Compound & Symmetry & Method & Result \\
\hline
tetragonal Zr$_{10}$WSb$_{5}$ & I422 & r2SCAN meta-GGA & plasma frequency 2.27 eV; root-mean-square Fermi velocity 2.37 ×10⁵ m/s; electrical resistivity times electron MFP 24.5 ×10⁻¹⁶ Ω m²; smallest principal plasma frequency 1.48 eV; maximum plasma frequency 3.33 eV; resistivity–mean free path product along the best axis 11.9 ×10⁻¹⁶ Ω m² \\
MgFeCoP2 & I-4m2 & r2SCAN meta-GGA & absorption cross section per unit volume of a small sphere in water from 400 to 700 nm 17 μm²/μm³; absorption cross section per unit volume of a small sphere in water from 700 to 1350 nm 5.2 μm²/μm³ \\
trigonal BaZr(AsO$_{4}$)$_{2}$ & P-3 & r2SCAN meta-GGA & theoretical minimum vertical gap between the valence and conduction bands 4.98 eV \\
orthorhombic RuIr & Pmmn & r2SCAN meta-GGA & position of the reflectivity dip 650 nm; minimum reflectance of the dip 64 % \\
rhombohedral KIn$_{2}$PuCl$_{6}$ & R3 & r²SCAN+rVV10 & formation energy -1.82 eV/atom \\
monoclinic Tb$_{2}$CoGe$_{2}$ & C2/m & r2SCAN meta-GGA & d$_{NN}$(Co–Ge) 2.39 Å; d$_{NN}$(Tb–Ge) 2.94 Å \\
triclinic C$_{9}$H$_{3}$F$_{5}$O$_{2}$ & P-1 & r²SCAN+rVV10 shifted to the HSE06 gap & refractive index n at 45° from [100] (λ = 589 nm) 1.44; index of refraction at 589 nm along a principal axis tilted 53° from b 1.86; index of refraction at 589 nm along a principal axis tilted 46° from b 2.27 \\
Rb4Y3NpS8 & R-3m & r²SCAN+rVV10 & formation energy -2.12 eV/atom \\
monoclinic Y$_{3}$Ru$_{2}$Ge$_{4}$ & C2/m & r2SCAN meta-GGA & Im ε$_{inter}$ at ħω = 0.5 eV 37; Im ε$_{inter}$ at ħω = 0.75 eV 42; Im ε$_{inter}$ at ħω = 1 eV 33; Im ε$_{inter}$ at ħω = 1.25 eV 26; Im ε$_{inter}$ at ħω = 1.5 eV 19; Im ε$_{inter}$ at ħω = 2 eV 16 \\
trigonal LaScPd$_{2}$Ga$_{2}$ & P-3m1 & r2SCAN meta-GGA & cell volume per atom 20.1 Å3/atom \\
K5GaO4 & Pmmn & r2SCAN meta-GGA & energy offset between the first and second valence bands 0.00 eV \\
orthorhombic SrPtGe$_{2}$ & Cmcm & r2SCAN meta-GGA & N(E$_{F}$) with SOC 0.41 per eV per atom \\